We ran r2SCAN on Sr₆Zn₅Al(100) surface (Cmmm, orthorhombic) (8.1 Å slab) and found that its mean nearest-neighbour distance is 3.281 Å, its film thickness (nucleus to nucleus) is 5.553 Å and its shortest interatomic contact is 3.185 Å.
We ran r2SCAN on La₃CoAl₃Sn₂(10-10) surface (P-62m, hexagonal) (19.2 Å slab) and found that its mean nearest-neighbour distance is 2.798 Å, its film thickness (nucleus to nucleus) is 17.76 Å and its shortest interatomic contact is 2.628 Å.
When PtAuAg₂(11-20) surface (R-3m, rhombohedral) (4.2 Å slab) is calculated with r2SCAN, the mean nearest-neighbour distance is 2.766 Å, the film thickness (nucleus to nucleus) is 2.849 Å and the shortest interatomic contact is 2.493 Å.
We ran HSE06+D3 on a 2D sheet of Si₂Te₂I (P-1, triclinic) (layer number N = 1) and found that its mean nearest-neighbour distance is 2.435 Å, its vertical distance between the top and bottom atoms is 5.326 Å, its cell length a is 6.861 Å and its lattice parameter b is 7.535 Å.
We ran r2SCAN on MgZnIn(11-20) surface (P-6m2, hexagonal) (11.6 Å slab) and found that its mean nearest-neighbour distance is 2.836 Å, its film thickness (nucleus to nucleus) is 9.918 Å and its shortest interatomic contact is 2.678 Å.
When the (11-20) surface of Cs3Rb2CuSb2 (R-3m) (12.5 Å film) is calculated with HSE06, the mean nearest-neighbour distance is 3.222 Å, the film thickness (nucleus to nucleus) is 10.27 Å and the shortest interatomic contact is 2.520 Å.
We ran HSE06+D3 on a 2D sheet of ordered ZrS₀.₅Se₁.₅ (Pmn2₁, orthorhombic) (2-layer slab) and found that its mean nearest-neighbour distance is 2.619 Å, its vertical distance between the top and bottom atoms is 9.562 Å and its average interlayer spacing is 6.387 Å.
We ran r2SCAN on V₃Ni₂(110) surface (I4/mmm, tetragonal) (3.5 Å slab) and found that its mean nearest-neighbour distance is 2.375 Å, its film thickness (nucleus to nucleus) is 1.686 Å and its shortest interatomic contact is 2.330 Å.
When LiSrZnF₆(11-20) surface (P312, trigonal) (7.7 Å slab) is calculated with r2SCAN, the mean nearest-neighbour distance is 1.926 Å, the film thickness (nucleus to nucleus) is 6.824 Å and the shortest interatomic contact is 1.821 Å.
We ran PBEsol on the (11-20) surface of RuCo3Ni3 (R3m) (3.8 Å film) and found that its mean nearest-neighbour distance is 2.323 Å, its film thickness (nucleus to nucleus) is 2.441 Å and its shortest interatomic contact is 2.234 Å.
We ran r2SCAN on the (110) surface of TiTaMo2 (P4mm) (8.9 Å film) and found that its mean nearest-neighbour distance is 2.639 Å, its film thickness (nucleus to nucleus) is 6.541 Å and its shortest interatomic contact is 2.583 Å.
We ran r2SCAN on BaAgSi(11-20) surface (P6₃/mmc, hexagonal) (8.7 Å slab) and found that its mean nearest-neighbour distance is 2.780 Å, its film thickness (nucleus to nucleus) is 6.730 Å and its shortest interatomic contact is 2.471 Å.